Computed values

When AlLaO3 (R-3c) is measured, the formation enthalpy is -1801.6 kJ/mol, or -3.7345 eV/atom (perovskite, 298 K). Within AM05, rhombohedral perovskite AlLaO$_3$ (remark: doubtful: it includes the strain energy of another functional's geometry) is found to have a formation energy of -3.39 eV per atom. tetragonal ZrTaIrZn intermetallic (P4mm) was studied in rev-vdW-DF2, where its density of states within about 0.2 eV of the Fermi level equals 0.801 states/eV per atom and its mean Fermi velocity equals 3.533 10⁵ m/s. Cd2Zn6S5Se3 (P3m1) (+1.5% biaxial strain in the (11-20) plane, other dimensions held) was studied in DFT (PBEsol), where its mean distance to the nearest neighbour equals 2.400 Å, its shortest distance from Se to its first shell of neighbours equals 2.448 Å and its longest distance from Se to its first shell of neighbours equals 2.642 Å. Within MACE-MPA-0 (machine-learned potential), ZrSiGe2 (Pmm2) is found to have a volume of 19.8 Å³ per atom. Within DFT-LDA, hexagonal MoS$_2$Te$_2$W (P-6m2) (at 2 GPa) is found to have a lowest optical phonon at the zone centre (negative if imaginary) of 37.06 cm⁻¹. An atomically thin sheet of GeSe (biaxially strained in plane by -1.5%) was studied in DFT (PBE), where its ionization energy equals 4.69 eV. orthorhombic TaMoIrCo$_5$ intermetallic (Amm2) (+3% biaxial strain in (001), no Poisson relaxation) was studied in r2SCAN meta-GGA (remark: doubtful), where its density of states within about 0.2 eV of the Fermi level equals 0.782 states/eV per atom, its spin polarisation near the Fermi level equals -24.43 % and its largest spin moment on one atom equals 1.365 μB. infinite-layer CaCuO$_2$ ((100) in-plane biaxial strain of -1.5%) was studied in PET-MAD-S 1.6 (machine-learned potential), where its energy relative to the unstrained cell equals 3.973 meV/atom and its mean in-plane stress, positive in tension equals -3.835 GPa.